Computed values

rhombohedral LaScSe2 (No. 166), (11-20) face, film thickness 7.9 Å by r²SCAN+D3(BJ)+SOC -> work function 2.7 eV
Ag, (311) face, film thickness 7.3 Å by PBEsol+D3(BJ) -> work function 4.3 eV [measured: Ag (Fm-3m): work function = 4.7 eV (mean of literature values)]
orthorhombic CoGe2Ni (No. 31), (010) face, film thickness 5.3 Å by AM05 -> work function 4.4 eV
MnPt4Ni5 (P4/m), (101) surface, 9.2 Å film by vdW-DF-cx -> work function 4.6 eV
tetragonal Ag8In (No. 139), (001) face, film thickness 6.2 Å by HSEsol -> work function 4.2 eV
NSZr4, (110) surface slab, ~8 Å slab cut parallel to {100} of the tetragonal parent structure, with Te occupying the outermost S sites by vdW-DF-cx -> work function 3.0 eV
tetragonal MgS3Y2 (No. 139), (100) face, film thickness 7.6 Å by r²SCAN+SOC -> work function 3.0 eV
MgHf2Zr (P4mm), (110) surface, 6.6 Å film by SCAN+rVV10 -> work function 3.8 eV
tetragonal Al4CoNiRu2 (No. 139), (100) face, film thickness 6.2 Å by r2SCAN -> work function 4.9 eV
Ag4Cu5, (001) surface slab, film thickness ~12 Å, {531}-oriented with respect to the parent cubic axes by optB88-vdW -> work function 4.4 eV
Ag4SnSb (P4/mmm), (110) surface, 10.5 Å film by r²SCAN+D3(BJ) -> work function 4.4 eV
monoclinic NbTe6Zr2 (No. 12), ultrathin sheet, 1 layer thick by rVV10 -> work function 4.8 eV
GaSbSe2Te, point defect Br_{Se} (2-fold site) in a sheet, sublattice concentration 1/8 by r2SCAN (remark: doubtful) -> work function 4.8 eV
orthorhombic Mo3Nb2Ta (No. 35), (010) face, film thickness 11.4 Å by r²SCAN+SOC -> work function 4.6 eV
cubic AuCuInY (No. 216), (110) face, film thickness 9.5 Å by HSE06 -> work function 3.9 eV
rhombohedral GaRhSr2 (No. 160), (11-20) face, film thickness 10.7 Å by vdW-DF-cx -> work function 2.1 eV
rhombohedral In3La4 (No. 148), (10-10) face, film thickness 8.4 Å by PBEsol -> work function 3.2 eV
orthorhombic PtPu (No. 63), (001) face, film thickness 4.2 Å by PBEsol -> work function 3.4 eV
tetragonal Al4IrNi2Pt (No. 107), (100) face, film thickness 6.1 Å by r2SCAN -> work function 4.9 eV
tetragonal AgCu2 (No. 139), (110) face, film thickness 7.7 Å by HSE06 -> work function 4.1 eV
tetragonal Ni3Ti5 (No. 123), (110) face, film thickness 8.4 Å by PBEsol -> work function 4.0 eV
Bi2GaIn6, (001) surface slab, about 8 Å thick, orientation given in the ordered crystal's axes, with magnesium in place of the outermost indium by r2SCAN -> work function 3.6 eV
RhPtNi2 (I-4m2), (100) surface, 3.6 Å film by r2SCAN -> work function 5.0 eV
tetragonal Ag2ScZn (No. 99), (110) face, film thickness 11.7 Å by N12 -> work function 3.6 eV